Al<sub>2</sub>Pd<sub>8</sub>Hf(001) surface (Immm, no. 71), 6.1 Å film
functional: DFT (PBEsol)
average DOS within approximately ±0.2 eV of the Fermi level: 0.429 states/eV per atom

TiTa<sub>3</sub>C<sub>3</sub>Si(010) surface (Cm, no. 8), 7.6 Å film
functional: DFT (r2SCAN)
average DOS within approximately ±0.2 eV of the Fermi level: 0.438 states/eV per atom

Zn<sub>2</sub>SrAs<sub>2</sub> (I4/mmm, no. 139)
functional: DFT (r2SCAN)
enthalpy of formation: -0.74 eV/atom

Y3CuZnAg (I4/mmm)
functional: DFT (PBEsol)
bulk modulus B: 74 GPa